r²SCAN run on Cr-Mn-Ru-In compound CrMnRuIn [F-43m, cubic] finished: total magnetic moment per atom = 0.0 μB/atom
BEEF-vdW run on LiAgMnS2 [I212121] finished: total magnetic moment per atom = 0.0 μB/atom
r²SCAN run on Tl2InGaTe4 [I-42m] finished: total magnetic moment per atom = 0.0 μB/atom
r²SCAN run on Be3PN [Imma, orthorhombic] finished: total magnetic moment per atom = 0.0 μB/atom
r²SCAN run on tantalum iron carbide Ta3Fe3C [Fd-3m, cubic] finished: total magnetic moment per atom = 0.9 μB/atom
r2SCAN+rVV10 run on Tm2Zr2O5Te2 [I4/mmm] (remark: 4f moments left out) finished: total magnetic moment per atom = 0.0 μB/atom
r²SCAN run on LiFePdF6 [P42nm] finished: total magnetic moment per atom = 0.3 μB/atom
r2SCANh run on lithium silver sulfide Li3AgS2 [I-42d, tetragonal] finished: total magnetic moment per atom = 0.0 μB/atom
r²SCAN run on cesium cadmium titanium telluride Cs2CdTiTe4 [I-42m, tetragonal] finished: total magnetic moment per atom = 0.0 μB/atom
r2SCAN+D4 run on Bi2Sb4Te7Se2 [P-3m1] finished: total magnetic moment per atom = 0.0 μB/atom
r²SCAN run on ordered NaCuSe0.75S0.25 [P-6m2, hexagonal] finished: total magnetic moment per atom = 0.0 μB/atom
HSE06 run on KPt2S3 [R-3m] finished: total magnetic moment per atom = 0.0 μB/atom
r2SCAN+U+rVV10 run on bracewellite (CrO(OH)) finished: total magnetic moment per atom = 0.8 μB/atom
r²SCAN run on RbBiP2O7 [Cm, monoclinic] finished: total magnetic moment per atom = 0.0 μB/atom
r²SCAN run on potassium copper niobium selenide KCu2NbSe4 [Ama2, orthorhombic] finished: total magnetic moment per atom = 0.0 μB/atom
r2SCAN+D4 run on Si3H3OBr7·2H2O [P1, triclinic] finished: total magnetic moment per atom = 0.0 μB/atom
r2SCAN+rVV10 run on tantalum vanadium sulfide Ta3VS6 [P6_322, hexagonal] (remark: the magnetic order is undecided) finished: total magnetic moment per atom = 0.0 μB/atom
r2SCAN+D4 run on P4S3 [Pnma] finished: total magnetic moment per atom = 0.0 μB/atom
r²SCAN run on thorium nickel hydride ThNi5H6 [P3m1, trigonal] finished: total magnetic moment per atom = 0.0 μB/atom
PBE run on cesium platinum selenide Cs2Pt3Se4 [Fmmm, orthorhombic] finished: total magnetic moment per atom = 0.0 μB/atom
PBE run on sodium calcium antimonide NaCa4Sb3 [I4/mcm, tetragonal] finished: total magnetic moment per atom = 0.1 μB/atom
r2SCAN+U run on cesium manganese fluoride Cs7Mn2F11 [I4/mmm, tetragonal] finished: total magnetic moment per atom = 0.0 μB/atom
r2SCAN+U run on Cs9Mn2O2F9 [I4/mmm, tetragonal] finished: total magnetic moment per atom = 0.0 μB/atom
r²SCAN run on yttrium ruthenium silicide YRuSi [Pnma, orthorhombic] finished: total magnetic moment per atom = 0.0 μB/atom